First-principles data

crystal, system, theory, remark, result
InGaZnO4 quenched into the amorphous state at 270 K ps⁻¹, "O atom (bonded to 1 In, 1 Ga and 2 Zn; 3.63 Å from the defect) at an O vacancy holding two H (charge +2; as one H on metal and a hydroxyl; the missing O was bonded to 2 In and 1 Ga; nearest metals Ga at 1.8 Å, In at 2.4 Å, Zn at 2.9 Å, In at 3.0 Å and In at 3.7 Å)", r²SCAN, "not checked against measurements; a learned potential made the glass; without the cell's charged background, about 0.2 eV higher per unit of positive charge; with the core hole its sign may differ", "O 1s binding energy shift in the initial-state approximation, relative to the O mean in the pristine film 1.03 eV; ΔE_B(O 1s, initial state) with respect to the same site in the defect-free cell 0.18 eV"
amorphous phase of In-Ga-Zn-O with 5:1:6 cation stoichiometry, "O atom (bonded to 2 In and 2 Zn; 3.58 Å from the defect) at an O vacancy holding two H (charge +2; as one H on metal and a hydroxyl; the missing O was bonded to 2 In and 1 Ga; nearest metals Ga at 1.7 Å, In at 2.1 Å, Zn at 3.2 Å, In at 3.3 Å and Zn at 3.4 Å)", r²SCAN, "not checked against measurements; a learned potential made the glass; without the cell's charged background, about 0.2 eV higher per unit of positive charge; with the core hole its sign may differ", "O 1s binding energy shift in the initial-state approximation, relative to the O mean in the pristine film 0.03 eV; ΔE_B(O 1s, initial state) with respect to the same site in the defect-free cell 0.01 eV"
amorphous In-Ga oxide (In:Ga = 2:1), "O atom (neighbours Ga at 1.83 Å (which has 4 O), Ga at 1.96 Å (6 O), In at 2.16 Å (6 O)), defect-free, quenched sample 2", r²SCAN, not checked against measurements; a learned potential made the glass, "O 1s binding energy shift in the initial-state approximation, relative to the O mean in the pristine film 0.47 eV"
amorphous phase of In-Ga-Zn-O with 10:1:1 cation stoichiometry, "O atom (bonded to 3 In; 3.43 Å from the defect) at an O vacancy (charge 0; the missing O was bonded to 4 In; nearest metals In at 2.0 Å, In at 2.0 Å, In at 2.5 Å, In at 3.0 Å and Zn at 3.4 Å)", r²SCAN, not checked against measurements; a learned potential made the glass; it may ionize in a larger cell; with the core hole its sign may differ, "O 1s binding energy shift in the initial-state approximation, relative to the O mean in the pristine film 0.17 eV; ΔE_B(O 1s, initial state) with respect to the same site in the defect-free cell 0.15 eV"
amorphous phase of In-Ga-Zn-O with 1:1:2 cation stoichiometry, "O atom (bonded to 1 In, 1 Ga and 2 Zn; 3.23 Å from the defect) at an O vacancy (charge +2; the missing O was bonded to 1 In, 1 Ga and 2 Zn; nearest metals Zn at 2.4 Å, Zn at 2.4 Å, Ga at 2.6 Å, Zn at 3.3 Å and Ga at 3.4 Å)", r²SCAN, "not checked against measurements; a learned potential made the glass; includes a lasting rearrangement of the glass; without the cell's charged background, about 0.2 eV higher per unit of positive charge; with the core hole its sign may differ", "O 1s binding energy shift in the initial-state approximation, relative to the O mean in the pristine film -0.07 eV; ΔE_B(O 1s, initial state) with respect to the same site in the defect-free cell -0.20 eV"